Simulation summary

Al(CH3CH(CH2)CH3)3F adsorbed on Al/Ru-terminated RuAl(110) by r²SCAN+rVV10//rev-vdW-DF2 (remark: the same calculation in rev-vdW-DF2 missed its lab check; the slab's lower magnetic state isn't used) → ΔE_form (ref. Al(s), CH4(g), HF(g), H2(g)) 5.08 eV
V_O + N near the interface of m-HfO2(001) on amorphous SiO2, located in the monoclinic-phase HfO2, 1.5 Å off interface #1 by r²SCAN (remark: one site in one model; one charge is only metastable; includes a wider rearrangement of the stack; the same calculation in HSE06 missed its lab check) → E(+5/+4) − Ev, m-HfO2 -0.19 eV
HfZrO4 in Pc, Al on Zr's site next to N on O's site, polar orthorhombic phase, Hf and Zr in alternate (001) planes, charge -1, spin 1/2, on the O site with 1 Hf and 2 Zr at a mean 2.11 Å, about C1 symmetry, nucleus: Hf with 6 O at 2.02 to 2.32 Å and 1 N at 2.22 Å, 2.22 Å from the atom with the most spin by HSE06 (remark: the isotropic part lacks core polarization) → ¹⁷⁷Hf A-tensor eigenvalue of smallest magnitude -19.7 MHz, intermediate-magnitude principal value of the ¹⁷⁷Hf hyperfine tensor -21.1 MHz, ¹⁷⁷Hf principal hyperfine coupling constant (largest in magnitude) -22.0 MHz
Co_Sc substitutional defect at the Σ3 (112)/[1-10] symmetric tilt GB in L1₂ Al3Sc, GB solute coverage = 0.61 atoms nm⁻² by RPBE (remark: not checked against measurements) → E_seg (best site, relative to the matching site in bulk Al3Sc, negative if bound) -1.05 eV
α-quartz SiO2(10-10) with 7.6 vicinal silanols per nm², after adsorbing 0.8 HCl per nm², cell area 1.31 nm² by r²SCAN+rVV10 (remark: from a provisional projection) → mean H-Cl ICOHP for added H bonded to 1 Cl -7.34 eV, mean H-Cl bond order (ICOBI) for added H bonded to 1 Cl 0.78
Cl diffusion in bulk hcp Ru by RPBE (remark: the same calculation in r2SCAN missed its lab check) → substitutional Cl energy relative to the most stable Cl site there 0.00 eV, relative stability of the Cl_Ru–V_Ru pair (energy above the most stable Cl state there) 1.21 eV, relative energy of the Cl interstitial or interstitialcy, referenced to the most stable Cl state there 3.00 eV
amorphous oxide of In and Zn in the atomic ratio 1:3, Zn atom (bonded to 4 O; 2.71 Å from the defect) at interstitial H (charge -1; as H on metal; nearest metals Zn at 1.5 Å, Zn at 1.8 Å, Zn at 2.1 Å, Zn at 2.7 Å and Zn at 3.1 Å) by r²SCAN (remark: such values missed their lab check; a learned potential made the glass; usually not the lowest form at this charge) → C_Q(⁶⁷Zn) -15.0 MHz, EFG tensor asymmetry 0.26
antiferrodistortive strontium titanate, substitutional Cu impurity at the Ti site (Cu(Ti)), N↑ − N↓ equivalent to 0 μB at q = +1 and 1 μB at q = 0 by HISS (remark: a lower electronic state was found; depends on the cell's size; may include a distortion of the host itself; such values missed their lab check) → E(q = +1, Req of q = 0) − E(q = +1, Req of q = +1) 1.32 eV, Huang–Rhys factor in charge state +1, starting from the geometry of charge state 0 34, effective phonon energy ħΩ in charge state +1, along the +1/0 configuration coordinate 33 meV, E(q = 0, Req of q = +1) − E(q = 0, Req of q = 0) 1.57 eV, Huang–Rhys factor in charge state 0, starting from the geometry of charge state +1 34, effective phonon energy ħΩ in charge state 0, along the +1/0 configuration coordinate 41 meV
amorphous Al2O3 on amorphous InGaZnO4, O atom (bonded to 1 S at 1.67 Å, 1 Al at 2.01 Å and 1 In at 2.06 Å; bonded to the added S; 1.7 Å into the amorphous InGaZnO4 from the interface) at an O vacancy with added S (charge +2; 1.6 Å into the amorphous InGaZnO4 from the interface) in a stack by HSE06 ΔSCF (remark: atoms' shifts narrowly missed their lab check; one small model of the interface) → ΔBE (O 1s, same atom, with defect minus without) 3.32 eV
bare rutile GeO2(110), recoil ejection of Ge from the surface, kick along the outward normal to the Ge atom, which has 5 Ge-O bonds to the surface and lies 1.48 Å below the highest atom, 1.07 nm² cell at 0 K by r²SCAN+rVV10 on r²SCAN geometries (remark: not checked against measurements) → energy to remove a neutral Ge atom to infinity without relaxation 15.36 eV
alpha-alumina in #167, vacancy–Ga defect pair (V(Al)–Ga(Al)), spin-1/2 center with charge -2 and roughly C1 symmetry by DD-PBE0 on HSE06 geometries → total aluminum spin population -0.02 electrons, total gallium spin population 0.00 electrons, total oxygen spin population 1.02 electrons
gaseous Sn(OMe)4, name: tetramethoxotin by binary-encounter-Bethe (BEB) theory on Hartree-Fock orbitals with an ωB97M-V threshold (remark: this method missed its lab check) → maximum total electron-impact ionization cross section 20.7 Å²
cyclo[CCH2CH2CHCHCH2CH2CH] adsorbed on Ir(111) precovered with 3.7 N per nm², A = 1.61 nm² by r²SCAN+rVV10//rev-vdW-DF2 (remark: the same calculation in rev-vdW-DF2 missed its lab check on clean surfaces; the clean surface's cell may differ in width) → adsorption energy difference from the bare surface (positive if weaker) 0.33 eV
ZrO2(-111) (monoclinic, hydroxylated, 4.5 bridging OH/nm²), band of the Zr-O stretch of O bonded to Hf and Zr (mixed with the antisymmetric Zr-O stretch of O bonded to Hf and three Zr; one mode per cell) at the reacting site before the step O-H* + O-HfCl3* → (O)2HfCl2* + HCl (earlier: HfCl4 binds at O-H and loses Cl as HCl), simulation cell of 1.3 nm² by PBEsol (remark: not checked against measurements; less sure, as it couples to atoms that were held) → infrared band strength per cell for out-of-plane polarisation 23 km/mol
clean InP(110) surface, C atom (in C6H18N3Sn; bonded to 3 H and N; C-N 1.45 Å; one of 4 alike) of reacted Sn(NMe2)4 (split into C6H18N3Sn (on In) and C2H6N (on P)), surface concentration Γ = 0.68 nm⁻² by HSE06 ΔSCF on r²SCAN+rVV10 geometries (remark: its lab check passed, but had no case like this; other products may be lower) → EB(C 1s) (adsorbate-free surface E_vac = 0, calibrated to one experimental line) 290.24 eV
clean (010)-oriented NiSi surface (Pnma convention, b shorter than a and c), surface Ni atom (bonded to 4 Si, and to I and Hf of the adsorbate; 0.3 Å above the adsorbate-free surface's top heavy atom) beside intact adsorbed HfI4, surface concentration Γ = 0.89 nm⁻² by r²SCAN on r²SCAN+rVV10 geometries (remark: the thin slab distorts; the surface is metastable, as it has a lower form; partly dissociated, with a bond stretched by over 18%; at best metastable, as a reacted form is lower) → initial-state Bader charge of Ni (no core hole) -0.51 e, QTAIM charge of Ni in the presence of the core hole, including the hole's charge -0.12 e
H interstitial in amorphous Al-Sn-Zn-O (Al:Sn:Zn = 1:2:4), mean of the values at the individual sites by r²SCAN + transition-state theory (remark: a learned potential made the glass; not checked against measurements; in r2SCAN it would probably ionise first at some sites; leaves out hops that are too fast for the theory, which lowers the mean) → log10 hopping rate [s⁻¹], easiest (lowest-Ea) H hop among metals, charge -1, 100 °C 3.2, log10 hopping rate [s⁻¹], easiest (lowest-Ea) H hop among metals, charge -1, 250 °C 6.0, log10 hopping rate [s⁻¹], easiest (lowest-Ea) H hop among metals, charge -1, 400 °C 7.6
wurtzite AlN in P63mc, Ir on Al's site, net spin 2 μB at charge 0 and 3 μB at charge -1 by HISS (remark: such barriers missed their lab check, and real ones can be far lower) → classical electron capture barrier at charge 0 from the configuration coordinate diagram 0.84 eV, electron capture barrier from Marcus theory (initial charge state 0) 0.97 eV, Marcus hole-capture barrier, q = -1 1.51 eV
neutral Si–N hydrolysis of Si(NH2)2(OH)-NHSiH3 (Si3N4 cluster model) in water, associative mechanism, in pure water, 4 extra water molecules treated explicitly by ωB97M-V/SMD//B3LYP-D4 (remark: this method missed its lab check; ωB97M-V's Si-N barriers are far below those from measured etch rates) → gas-phase electronic energy component of the Gibbs free energy of activation at 25 °C 57.5 kJ/mol, implicit-solvent correction to the activation free energy at 25 °C -60.5 kJ/mol, zero-point correction to the Gibbs free energy barrier at 25 °C 7.6 kJ/mol, thermal enthalpy term ΔH‡_therm of the Gibbs energy of activation at 25 °C -5.6 kJ/mol, entropy term (-TΔS) of the free energy barrier at 25 °C 59.3 kJ/mol
Hf0.5Zr0.5O2 in the antipolar orthorhombic Pbca structure with a non-compensated O vacancy content of 1.56% (per O site), lattice-matched to the polar phase's (111) plane under -2% biaxial strain, own minimum-energy orientation, cation disorder from a single Hf16Zr16O63 SQS by HSE06 on r²SCAN+rVV10 geometries (remark: not checked against measurements) → theoretical energy gap (counting any defect levels) 2.42 eV
SiC in P63mc, W on Si's site at the Si core of the Frank partial of vacancy type, 4H polytype, Burgers vector 1/4[0001], line along ⟨11-20⟩, fault plane (0001), lowest core structure found, one defect per 12.3 Å of line by r²SCAN → nearest-neighbour distance of W in the bulk, charge state +1 1.98 Å, net charge on the tungsten atom from Löwdin population analysis, for the bulk defect with total charge +1 1.18 e, m_Hirshfeld(W) in the bulk, q = +1 0.67 μ_B
galena (lead sulfide), substitutional Ge impurity at the Pb site (Ge(Pb)), each chemical potential set to the energy per atom of the pure element by HSE06 (remark: not checked against measurements) → defect formation energy at mid-gap 0.92 eV, most stable charge state with the Fermi level at midgap 0.00 e, formation energy (charge 0, Fermi level at VBM) 0.92 eV
amorphous indium gallium zinc oxide with an atomic ratio of In:Ga:Zn = 1:3:6, Zn atom (with a share of the trapped electrons; neighbours O at 1.97, 2.09 and 2.21 Å; nearest metal Ga at 2.55 Å; 1.3 Å from the defect) at an O vacancy with one H 2.5 Å away (charge -1; as H on metal; the missing O was bonded to 1 Ga and 2 Zn; the metals nearest to the vacant site are Zn at 1.3 Å, Ga at 1.7 Å, Ga at 2.8 Å, Zn at 2.9 Å and Zn at 3.4 Å) by LAK on r²SCAN geometries (remark: such values missed their lab check; a learned potential made the glass; metals trap two of the electrons, and in HSE06 such forms are almost never as stable as charge +1) → C_Q(⁶⁷Zn) -24.3 MHz, EFG tensor asymmetry 0.51
carbon on the oxygen site with added hydrogen near the interface of a-Al2O3 on a-InGa3Zn2O8, distance from interface 1 into the amorphous InGa3Zn2O8: 1.8 Å by HISS (remark: one site in one model; a metastable level in HSE06; the glass itself may hold the carrier; includes a wider rearrangement of the stack; the same calculation in HSE06 missed its lab check) → thermodynamic transition level ε(0/-1) relative to the valence band maximum of amorphous InGa3Zn2O8 3.10 eV